DFT results

HfO2 (Pca21), vacancy of O next to a vacancy of O, charge +1, spin 1/2, on the O site with 3 Hf at a mean 2.10 Å and the O site with 4 Hf at a mean 2.18 Å, about C1 symmetry by DD-PBE0 on HSE06 geometries (remark: the electron may be partly the host's own) → net spin on all the Hf atoms 0.68 electrons, net spin on all the O atoms 0.32 electrons
HfZrO₄ (Pc), La-for-Hf substitution (La_Hf), ferroelectric orthorhombic phase with alternating (001) planes of Hf and Zr, q = +2, S = 3/2, near-C1 symmetry by DD-PBE0 on HSE06 geometries (remark: a lower, rearranged state exists; the defect's images may have set the spin's place) → net spin on all the Hf atoms -0.05 electrons, net spin on all the La atoms 0.04 electrons, net spin on all the O atoms 3.05 electrons, net spin on all the Zr atoms -0.04 electrons